{"formula": "hydroxylated rutile SnO2(110), with 4.7 terminal OH and 4.7 bridging OH per nm²", "case": "reaction O-Sn(OMe)3* + H2O → O-Sn(OH)(OMe)2* + MeOH (co-reactant's ligand exchange; following O-H* + Sn(OMe)4 → O-Sn(OMe)3* + MeOH; the grafted Sn is bonded to one O and one OH of the surface), in-plane supercell area of 1.29 nm²", "xc": "r²SCAN+rVV10", "remark": "sensitive to the slab's thickness; the starting surface has a lower form", "length of the new Sn-O bond in the product [Å]": 2.03}
{"formula": "bixbyite In2O3(111) ALD starting surface with 3.4 bridging hydroxyls (OH) per nm²", "case": "reaction O-Sn(iPr)(NMe2)2* + H2O → O-Sn(iPr)(NMe2)(OH)* + HNMe2 (co-reactant's ligand exchange; following O-H* + Sn(iPr)(NMe2)3 → O-Sn(iPr)(NMe2)2* + HNMe2; the grafted Sn is bonded to one O of the surface), A = 1.78 nm² per surface cell", "xc": "r²SCAN+rVV10", "length of the new Sn-O bond in the product [Å]": 2.03}